compound  case  method  remark  result
the gas-phase reaction SiCl2(NCMe) → SiCl2 + MeCN  NCMe: acetonitrile  a collision-limit estimate on CCSD(T)//PBE0-D3(BJ)  not checked against measurements; at the collision or kT/h limit  log10 of the upper limit to the high-pressure-limit rate constant (s⁻¹) at 200 °C 13.0; log10 of the upper limit to the high-pressure-limit rate constant (s⁻¹) at 300 °C 13.1
gas-phase reaction P(SH)3 → P(SH)2 + SH  -  a collision-limit estimate on ωB97M(2)//PBE0-D3(BJ)  not checked against measurements  log10 of the upper limit to the high-pressure-limit rate constant (s⁻¹) at 200 °C -10.2; log10 of the upper limit to the high-pressure-limit rate constant (s⁻¹) at 300 °C -5.3; log10 of the upper limit to the high-pressure-limit rate constant (s⁻¹) at 400 °C -1.8
gas-phase reaction HfCl(NMe2)3 → Hf(NMe2)3 + Cl  -  a collision-limit estimate on ωB97M(2)//PBE0-D3(BJ)  not checked against measurements  log10 of the upper limit to the high-pressure-limit rate constant (s⁻¹) at 200 °C -43.4; log10 of the upper limit to the high-pressure-limit rate constant (s⁻¹) at 300 °C -32.8; log10 of the upper limit to the high-pressure-limit rate constant (s⁻¹) at 400 °C -25.4
gas-phase reaction B(iPr)3 → B(iPr)2 + iPr  -  a collision-limit estimate on PBE0-D3(BJ)  not checked against measurements  log10 of the upper limit to the high-pressure-limit rate constant (s⁻¹) at 200 °C -20.7; log10 of the upper limit to the high-pressure-limit rate constant (s⁻¹) at 300 °C -13.4; log10 of the upper limit to the high-pressure-limit rate constant (s⁻¹) at 400 °C -8.3
gas-phase reaction InH2Et → InHEt + H  -  a collision-limit estimate on CCSD(T)//PBE0-D3(BJ)  not checked against measurements  log10 of the upper limit to the high-pressure-limit rate constant (s⁻¹) at 200 °C -16.3; log10 of the upper limit to the high-pressure-limit rate constant (s⁻¹) at 300 °C -10.5; log10 of the upper limit to the high-pressure-limit rate constant (s⁻¹) at 400 °C -6.5
gas-phase reaction TiCl3(NHEt) → TiCl3 + NHEt  -  a collision-limit estimate on PBE0-D3(BJ)  not checked against measurements  log10 of the upper limit to the high-pressure-limit rate constant (s⁻¹) at 200 °C -15.0; log10 of the upper limit to the high-pressure-limit rate constant (s⁻¹) at 300 °C -9.0; log10 of the upper limit to the high-pressure-limit rate constant (s⁻¹) at 400 °C -4.9
the gas-phase reaction ReEt(CO)5 → Re(CO)5 + Et  -  a collision-limit estimate on ωB97M-V//PBE0-D3(BJ)  not checked against measurements  log10 of the upper limit to the high-pressure-limit rate constant (s⁻¹) at 200 °C -5.0; log10 of the upper limit to the high-pressure-limit rate constant (s⁻¹) at 300 °C -0.8; log10 of the upper limit to the high-pressure-limit rate constant (s⁻¹) at 400 °C 2.2
the gas-phase reaction SbMe2(NH2) → SbMe2 + NH2  -  a collision-limit estimate on ωB97M(2)//PBE0-D3(BJ)  not checked against measurements  log10 of the upper limit to the high-pressure-limit rate constant (s⁻¹) at 200 °C -13.3; log10 of the upper limit to the high-pressure-limit rate constant (s⁻¹) at 300 °C -8.0; log10 of the upper limit to the high-pressure-limit rate constant (s⁻¹) at 400 °C -4.2
gas-phase reaction InH2(OEt) → InH(OEt) + H  -  a collision-limit estimate on CCSD(T)//PBE0-D3(BJ)  not checked against measurements  log10 of the upper limit to the high-pressure-limit rate constant (s⁻¹) at 200 °C -15.8; log10 of the upper limit to the high-pressure-limit rate constant (s⁻¹) at 300 °C -10.1; log10 of the upper limit to the high-pressure-limit rate constant (s⁻¹) at 400 °C -6.2
gas-phase reaction Li(dmp) → Li + dmp  dmp: 3-dimethylaminopropyl  a collision-limit estimate on ωB97M(2)//PBE0-D3(BJ)  not checked against measurements  log10 of the upper limit to the high-pressure-limit rate constant (s⁻¹) at 200 °C -9.2; log10 of the upper limit to the high-pressure-limit rate constant (s⁻¹) at 300 °C -4.6; log10 of the upper limit to the high-pressure-limit rate constant (s⁻¹) at 400 °C -1.3
the gas-phase reaction Sr(OtBu)2 → Sr(OtBu) + OtBu  -  a collision-limit estimate on CCSD(T)//PBE0-D3(BJ)  not checked against measurements  log10 of the upper limit to the high-pressure-limit rate constant (s⁻¹) at 200 °C -25.9; log10 of the upper limit to the high-pressure-limit rate constant (s⁻¹) at 300 °C -18.2; log10 of the upper limit to the high-pressure-limit rate constant (s⁻¹) at 400 °C -12.8
gas-phase reaction Cu(iPr-amd)2 → Cu(iPr-amd) + iPr-amd  iPr-amd: N,N'-diisopropylacetamidinato  a collision-limit estimate on ωB97M-V//PBE0-D3(BJ)  not checked against measurements  log10 of the upper limit to the high-pressure-limit rate constant (s⁻¹) at 200 °C -7.9; log10 of the upper limit to the high-pressure-limit rate constant (s⁻¹) at 300 °C -2.7; log10 of the upper limit to the high-pressure-limit rate constant (s⁻¹) at 400 °C 0.9
gas-phase reaction Zr(NH2)(OMe)3 → Zr(OMe)3 + NH2  -  a collision-limit estimate on r²SCAN-D4//PBE0-D3(BJ)  not checked against measurements  log10 of the upper limit to the high-pressure-limit rate constant (s⁻¹) at 200 °C -24.1; log10 of the upper limit to the high-pressure-limit rate constant (s⁻¹) at 300 °C -16.7; log10 of the upper limit to the high-pressure-limit rate constant (s⁻¹) at 400 °C -11.5
the gas-phase reaction ZnCl(iPr-amd) → ZnCl + iPr-amd  iPr-amd: N,N'-diisopropylacetamidinato  a collision-limit estimate on PBE0-D3(BJ)  not checked against measurements  log10 of the upper limit to the high-pressure-limit rate constant (s⁻¹) at 200 °C -20.2; log10 of the upper limit to the high-pressure-limit rate constant (s⁻¹) at 300 °C -13.3; log10 of the upper limit to the high-pressure-limit rate constant (s⁻¹) at 400 °C -8.5
gas-phase reaction [Ca(NMe2)2]2 → 2 Ca(NMe2)2  -  a collision-limit estimate on ωB97M(2)//PBE0-D3(BJ)  not checked against measurements  log10 of the upper limit to the high-pressure-limit rate constant (s⁻¹) at 200 °C -11.4; log10 of the upper limit to the high-pressure-limit rate constant (s⁻¹) at 300 °C -6.1; log10 of the upper limit to the high-pressure-limit rate constant (s⁻¹) at 400 °C -2.4
gas-phase reaction MgCp(NCO) → MgCp + NCO  -  a collision-limit estimate on ωB97M(2)//PBE0-D3(BJ)  not checked against measurements  log10 of the upper limit to the high-pressure-limit rate constant (s⁻¹) at 200 °C -33.1; log10 of the upper limit to the high-pressure-limit rate constant (s⁻¹) at 300 °C -24.1; log10 of the upper limit to the high-pressure-limit rate constant (s⁻¹) at 400 °C -17.8
gas-phase reaction SbMe2I → SbMe2 + I  -  a collision-limit estimate on r²SCAN-D4//PBE0-D3(BJ)  not checked against measurements  log10 of the upper limit to the high-pressure-limit rate constant (s⁻¹) at 200 °C -9.1; log10 of the upper limit to the high-pressure-limit rate constant (s⁻¹) at 300 °C -4.7; log10 of the upper limit to the high-pressure-limit rate constant (s⁻¹) at 400 °C -1.6
gas-phase reaction La(NEtMe)3 → La(NEtMe)2 + NEtMe  -  a collision-limit estimate on ωB97M(2)//PBE0-D3(BJ)  not checked against measurements  log10 of the upper limit to the high-pressure-limit rate constant (s⁻¹) at 200 °C -15.9; log10 of the upper limit to the high-pressure-limit rate constant (s⁻¹) at 300 °C -9.6; log10 of the upper limit to the high-pressure-limit rate constant (s⁻¹) at 400 °C -5.1
the gas-phase reaction SiCl(OH)3 → Si(OH)3 + Cl  -  a collision-limit estimate on CCSD(T)//PBE0-D3(BJ)  not checked against measurements  log10 of the upper limit to the high-pressure-limit rate constant (s⁻¹) at 200 °C -37.0; log10 of the upper limit to the high-pressure-limit rate constant (s⁻¹) at 300 °C -27.6; log10 of the upper limit to the high-pressure-limit rate constant (s⁻¹) at 400 °C -20.9
gas-phase reaction InH3(NHMe2) → InH3 + HNMe2  -  a collision-limit estimate on ωB97M(2)//PBE0-D3(BJ)  not checked against measurements  log10 of the upper limit to the high-pressure-limit rate constant (s⁻¹) at 200 °C 6.9; log10 of the upper limit to the high-pressure-limit rate constant (s⁻¹) at 300 °C 8.6; log10 of the upper limit to the high-pressure-limit rate constant (s⁻¹) at 400 °C 9.8
gas-phase reaction ZnCl(hfac) → ZnCl + hfac  hfac: hexafluoroacetylacetonato  a collision-limit estimate on PBE0-D3(BJ)  not checked against measurements  log10 of the upper limit to the high-pressure-limit rate constant (s⁻¹) at 200 °C -24.8; log10 of the upper limit to the high-pressure-limit rate constant (s⁻¹) at 300 °C -17.0; log10 of the upper limit to the high-pressure-limit rate constant (s⁻¹) at 400 °C -11.5
gas-phase reaction GeCl2(OH)2 → GeCl(OH)2 + Cl  -  a collision-limit estimate on CCSD(T)//PBE0-D3(BJ)  not checked against measurements  log10 of the upper limit to the high-pressure-limit rate constant (s⁻¹) at 200 °C -26.2; log10 of the upper limit to the high-pressure-limit rate constant (s⁻¹) at 300 °C -18.7; log10 of the upper limit to the high-pressure-limit rate constant (s⁻¹) at 400 °C -13.4
the gas-phase reaction W(CO)5(N2) → W(CO)4(N2) + CO  -  a collision-limit estimate on PBE0-D3(BJ)  not checked against measurements  log10 of the upper limit to the high-pressure-limit rate constant (s⁻¹) at 200 °C -2.8; log10 of the upper limit to the high-pressure-limit rate constant (s⁻¹) at 300 °C 0.9; log10 of the upper limit to the high-pressure-limit rate constant (s⁻¹) at 400 °C 3.5
the gas-phase reaction SbMe2(NEt2) → SbMe2 + NEt2  -  a collision-limit estimate on ωB97M(2)//PBE0-D3(BJ)  not checked against measurements  log10 of the upper limit to the high-pressure-limit rate constant (s⁻¹) at 200 °C -5.4; log10 of the upper limit to the high-pressure-limit rate constant (s⁻¹) at 300 °C -1.1; log10 of the upper limit to the high-pressure-limit rate constant (s⁻¹) at 400 °C 1.9